First-principles data

CH$_{3}$C(C)O on Ru(0001) by RPBE//rev-vdW-DF2 (remark: the same calculation in rev-vdW-DF2 missed its lab check) -> formation energy (gas-phase references: CH$_{4}$, H$_{2}$O, H$_{2}$) 3.88 eV
gas-phase dissociative ionization e⁻ + Zr(CF3)(OMe)3 → Zr(CF3)(OMe)2 + OCH3⁺ (rearranged) + 2 e⁻ by r2SCAN-D4//ωB97X-D3(BJ) (remark: not checked against measurements) -> thermodynamic threshold energy at 0 K 12.13 eV
low-density a-InGaZnO$_{4}$ (4.75 g/cm³) with interstitial H, sample #6, 168 atoms by DD-PBE0 + transition-state theory with r2SCAN prefactors (remark: a learned potential made the glass; the activation energy is too high, to judge by measurements) -> log10 of the defect diffusivity in cm²/s, charge +1, 100 °C -21.9, log10 of the defect diffusivity in cm²/s, charge +1, 200 °C -17.7, log10 of the defect diffusivity in cm²/s, charge +1, 300 °C -14.9, log10 of the defect diffusivity in cm²/s, charge +1, 400 °C -12.9
ionization equilibrium [NbOCl$_{2}$(OH)$_{2}$(H$_{2}$O)]⁻ ⇌ H⁺ + [NbOCl$_{2}$(OH)$_{3}$]²⁻ in water by r2SCAN-D4/SMD//B3LYP-D4 with 12 explicit outer waters (remark: the same calculation in ωB97M-V/SMD missed its lab check; the method's mean absolute error on like measurements is 2.6 log units) -> −log₁₀ K$_{a}$ (T = 25 °C) 1.1
gaseous MoOF4, N$_{2}$ bath gas at 100 Pa, reactant at 10 Pa by r2SCAN-D4//PBE0-D3(BJ) (remark: not checked against measurements) -> log10 of the thermodynamic equilibrium fraction of formula units found as monomers at T = 100 °C 0.0, log10 of the thermodynamic equilibrium fraction of formula units found as monomers at T = 200 °C 0.0, log10 of the thermodynamic equilibrium fraction of formula units found as monomers at T = 300 °C 0.0, log10 of the thermodynamic equilibrium fraction of formula units found as monomers at T = 400 °C 0.0
clean TiN(100) slab, Cl atom (in ClMoO2; bonded to Mo, and to Ti of the surface) of the adsorbed product of the step MoO2Cl2 → MoO2Cl* + Cl*, coverage 0.86 × 10¹⁴ cm⁻² by RPBE ΔSCF on r2SCAN+rVV10 geometries (remark: not checked against measurements; the product may have lower forms) -> ΔE$_{B}$(Cl 2p3/2) relative to Mo-bonded Cl in MoO$_{2}$Cl$_{2}$ gas with the surface's pre-adsorption work function added -4.31 eV
CF$_{3}$OCF=CF$_{2}$ → CF$_{3}$OCCF$_{2}$ + F (gas phase), parent molecule: perfluoro(methyl vinyl ether) by B2GP-PLYP-D3(BJ)//ωB97X-D3(BJ) (remark: not checked against measurements) -> energy required to break the bond at T = 0 K 5.19 eV
HfSiO4 (space group I41/amd), P on Si's site next to interstitial H, charge -2, C1 symmetry by HSE06 at r2SCAN's lattice (remark: the structure may be metastable in r2SCAN) -> d$_{min}$(H–Si) at the defect 1.553 Å, interatomic distance d_P–O from the defect P, averaged over 3 adjacent O atoms 1.578 Å
bixbyite In2O3 (space group Ia-3), S on O's site, charge +3, spin 1/2, about C1 symmetry, nucleus: O with 1 S at 1.59 Å and 2 In at 2.42 to 2.44 Å, 1.59 Å from the atom with the most spin by HSE06 (remark: this charge is never the stable one) -> integrated p spin density inside the atomic PAW sphere 0.205 electrons
monoclinic P21/c phase of Hf$_{0.25}$Zr$_{0.75}$O$_{2}$ with 3.12% uncompensated vacancies on the O sublattice, no applied stress, one SQS realization with cell contents Zr$_{24}$Hf$_{8}$O$_{62}$ by r2SCAN+rVV10 (remark: not checked against measurements) -> average low-frequency dielectric constant at constant strain 19.4, one third of the trace of the optical dielectric tensor 5.38, lowest eigenvalue of the clamped static dielectric tensor 15.8, intermediate principal value of the clamped static dielectric tensor 20.4, highest principal static k value at fixed strain 22.1
free pair of neutral phosphorus and tungsten atoms, in the lowest electronic state located by scalar-relativistic r2SCAN -> HOMO eigenvalue at an interatomic distance of 0.6 Å -4.19 eV, HOMO eigenvalue at an interatomic distance of 0.7 Å -4.10 eV, HOMO eigenvalue at an interatomic distance of 0.8 Å -4.13 eV, HOMO eigenvalue at an interatomic distance of 0.9 Å -4.28 eV, HOMO eigenvalue at an interatomic distance of 1 Å -4.10 eV, HOMO eigenvalue at an interatomic distance of 1.1 Å -4.16 eV
freestanding Hf$_{0.5}$Zr$_{0.5}$O$_{2}$ membrane with (100) faces and 4 cation layers, derived from the centrosymmetric Pbcn polymorph, indices defined for lattice constants 4.9, 5.7, 5.2 Å, hafnium and zirconium occupying alternate planes, nothing adsorbed by one-shot HSE06 on r2SCAN+rVV10 orbitals and geometries (remark: this method missed its lab check; the k-mesh can miss a band edge) -> ionization energy from the bulk VBM averaged over both surfaces 8.72 eV
amorphous In-Ga-Zn oxide (In:Ga:Zn = 1:1:4), O atom (bonded to 1 In and 3 Zn; 2.67 Å from the defect) (the higher in coupling of 2 such) at an O vacancy holding one H (charge -1; as H on metal; the missing O was bonded to 4 Zn; nearest metals Zn at 1.5 Å, Zn at 1.7 Å, In at 2.1 Å, Zn at 2.7 Å and Zn at 3.3 Å) by LAK on r2SCAN geometries (remark: such values missed their lab check; a learned potential made the glass; it may ionize in a larger cell; metals trap two of the electrons, and in HSE06 such forms are almost never as stable as charge +1) -> oxygen-17 quadrupolar coupling C_Q 2.64 MHz
the reaction 11 Al(CH3CH(CH2)CH3)3(g) + 2 Rh(C2H4)2Cp(g) → Rh2Al9(s) + 2 AlCp(g) + 33 CH3C(CH2)CH3(g) + 4 C2H4(g) + 33/2 H2(g) by CCSD(T) with measured sublimation enthalpies and rev-vdW-DF2's formation energy of the solid -> Δ$_{r}$H(298 K) 17.14 eV
polar Pca2₁ phase of HfO$_{2}$ with 6.25 cat.% Ce, (111) film, in-plane biaxial strain -2%, a single quasi-random Hf$_{30}$Ce$_{2}$O$_{64}$ configuration, best (lowest) unconstrained path found for reversing P in 32 f.u. by LDA (remark: not checked against measurements) -> ferroelectric switching barrier 34.2 meV per formula unit
m-hafnium dioxide, pair made of interstitial H and Zr replacing Hf, M$_{tot}$ = 0 μ_B at q = +1, M$_{tot}$ = 1 μ_B at q = 0 by HSE06 (remark: one charge is never the lowest (negative U); the host also self-traps holes; such energies were too low in their lab check) -> photon energy of vertical emission on hole capture at charge 0, if radiative 4.18 eV